Calculated properties

[CCSD(T)//ωB97X-D3(BJ)] fragmentation of gaseous ZrCl(NH2) into ZrCl and NH2⁻ upon electron capture (remark: not checked against measurements; a ground state's spin is unsure): thermochemical threshold energy at 0 K = 3.86 eV
[r2SCAN-D4//ωB97X-D3(BJ)] the gas-phase dissociative electron attachment e⁻ + GeMe3(OMe) → GeMe2(OMe)⁻ + CH3 (remark: not checked against measurements): thermochemical threshold energy at 0 K = 1.67 eV
[ωB97M-V//ωB97X-D3(BJ)] dissociative ionization of gaseous SiOI2 into SiOI + I⁺ + 2 e⁻ by electron impact (remark: not checked against measurements): thermochemical threshold energy at 0 K = 12.94 eV
[r2SCAN-D4//ωB97X-D3(BJ)] gas-phase dissociative electron attachment e⁻ + BH2Ph → BHPh + H⁻ (remark: not checked against measurements): thermochemical threshold energy at 0 K = 3.61 eV
[B2GP-PLYP-D3(BJ)//ωB97X-D3(BJ)] dissociative ionization of gaseous TiBr4 into TiBr3 + Br⁺ + 2 e⁻ by electron impact (remark: not checked against measurements): thermochemical threshold energy at 0 K = 15.22 eV
[ωB97M-V//ωB97X-D3(BJ)] reaction FeF2(CO)4(g) + e⁻ → FeF(CO)4⁻(g) + F(g) (remark: not checked against measurements; far from the other functionals; the double hybrid and the other functionals disagree; a ground state's spin is unsure): thermochemical threshold energy at 0 K = 1.46 eV
[ωB97M-V//ωB97X-D3(BJ)] gas-phase DEA reaction GeH3Cl + e⁻ → GeH3 + Cl⁻ (remark: not checked against measurements): thermochemical threshold energy at 0 K = 0.51 eV
[ωB97M-V//ωB97X-D3(BJ)] gas-phase dissociative electron attachment e⁻ + SnMe3(SiH3) → SnMe3 + SiH3⁻ (remark: not checked against measurements): thermochemical threshold energy at 0 K = 1.44 eV